Computed values

Within HSE, interstitial oxygen near the interface between amorphous Al₂O₃ and the underlying amorphous SiO₂ (2.0 Å into the amorphous Al2O3 from interface 1, bonded to 3 Al at charge +2, bonded to 4 Al at charge -2) (remark: one site in one model; includes a wider rearrangement of the stack; the defect moves or rebonds away from this site; not converged with the cell's size; an unsure charge correction; this method missed its lab check) is found to have an E_t − E_v (+1/-2), a-Al₂O₃ of 1.24 eV, a trap depth below the conduction band of amorphous Al₂O₃, +1/-2 transition of 4.20 eV, an E_t − E_v (+1/-2), a-SiO₂ of 1.76 eV and a trap depth below the conduction band of amorphous SiO₂, +1/-2 transition of 5.71 eV.